Simulation summary

We ran PBEsol on orthorhombic RbI3 (010) [No. 62] (13.1 Å thin film) and found that its EA is 4.0 eV. When Ca on the Ta site in AlB2-type TaB2 (site fraction 1/24) is calculated with HSE06, the substitution energy E_sub is 0.7 eV. We ran r²SCAN on the (100) surface of Hf4Fe [I4/m] (7.7 Å film) and found that its average nearest-neighbor distance is 2.646 Å, its film thickness measured between the outermost atomic centers is 6.779 Å and its shortest interatomic distance is 2.550 Å. We ran PBEsol on a slab model of the (11-20) surface of YScAu2Ga2 (t ≈ 9 Å, outermost Au atoms replaced with Hg) and found that its average nearest-neighbor distance is 2.730 Å, its separation of the outermost nuclei along the surface normal is 7.157 Å and its shortest interatomic distance between a substituted site and the remainder of the film is 2.694 Å.